Simulation summary

orthorhombic Mg$_{4}$YCu (Cmmm), magnesium-site aluminum (Al$_{Mg}$) (site 6 of 6), 1 out of 32
functional: r2SCAN
ΔE$_{sub}$: -0.1 eV

monoclinic Cd$_{3}$SSe$_{2}$ (Cc)
functional: PBEsol
calculated lowest direct bandgap: 0.629 eV

(001)-oriented monoclinic In$_{2}$S$_{2}$Se surface (C2/c), film 6.0 angstroms in thickness
functional: TM
ionization potential: 5.7 eV

monoclinic La$_{2}$Ni$_{2}$Ga (C2/c)
functional: HSEsol
calculated band-gap energy: 0.0 eV

trigonal In$_{5}$AlN$_{4}$P$_{2}$ (P3m1)
functional: GAM
N(E) within ~0.4 eV of E$_{F}$: 0.084 states/eV per atom

(110)-oriented tetragonal Hf$_{2}$ZrCo$_{3}$ surface (P4/mmm), film 4.4 angstroms in thickness
functional: PET-OMat-S (machine-learned potential)
surface energy per unit area: 1.4 J/m^2

trigonal NaSrLaBr$_{6}$ (P3), neutral interstitial hydrogen atom (H$_{i}$), supercell size: 27 atoms
functional: HSE06
remark: doubtful: two programs disagree under PBEsol
calculated widest gap in the density of states around E$_{F}$: 2.638 eV
largest local magnetic moment (spin contribution): 0.627 Bohr magnetons

(100)-oriented tetragonal CsAlTe$_{2}$ surface (I4/mcm), film 13.4 angstroms in thickness
functional: r2SCAN
calculated band-gap energy: 2.6 eV

Ba3Mg4Au4 (Immm)
functional: optB88-vdW
N(E) within ~0.4 eV of E$_{F}$: 0.525 states/eV per atom

orthorhombic Mg$_{2}$ScSn$_{3}$ (Cmmm)
functional: PBEsol
softest optical mode frequency at q = 0 (negative if unstable): 77.56 cm^-1

triclinic CuGeF$_{6}$ (P-1), neutral missing copper atom (v$_{Cu}$), 32-atom cell, μ$_{i}$ = μ$_{i}$(pure element)
functional: HSE06
remark: doubtful: it includes the strain energy of another functional's geometry
ΔE$_{f}$: 7.9 eV

(11-20)-oriented trigonal In$_{2}$Ga$_{2}$PSb$_{3}$ surface (P3m1), film 6.5 angstroms in thickness
functional: HISS+SOC
EA: 4.2 eV

trigonal Sb$_{4}$AsTe$_{7}$ (P-3m1)
functional: rVV10
N(E) within ~0.4 eV of E$_{F}$: 0.395 states/eV per atom

CaAlSiN3 (P21), neutral O interstitial, 36-atom cell
functional: MN15-L
calculated widest gap in the density of states around E$_{F}$: 4.169 eV
calculated HOMO-LUMO gap: 4.169 eV
experiment: undoped CaAlSiN3 (Cmc21): optical gap = 5.3 eV (powder, absorption edge, approximate, diffuse reflection)

BPSe4 (P222), As substituting for Se (site 1 of 2), 1 in 32
functional: rVV10
remark: doubtful: the cell isn't fully relaxed
ΔE$_{sub}$: 0.8 eV

(10-10)-oriented rhombohedral W$_{6}$Ag surface (R-3), film 10.3 angstroms in thickness
functional: HSE06
remark: doubtful: it includes the strain energy of another functional's geometry
surface energy per unit area: 3.0 J/m^2